{"compound": "bixbyite indium oxide", "system": "Ti_In–Oᵢ pair, charge +2, spin 1/2, on the In site with 6 O at a mean 2.19 Å, about C1 symmetry, nucleus: In with 6 O at 2.08 to 2.29 Å, 3.21 Å from the atom with the most spin", "method": "HSE06 hybrid DFT", "remark": "the isotropic part lacks core polarization", "Fermi contact hyperfine parameter a of ¹¹⁵In [MHz]": -17.0, "¹¹⁵In anisotropic HF coupling A_aniso (A∥ = A_iso + 2A_aniso) [MHz]": -0.32}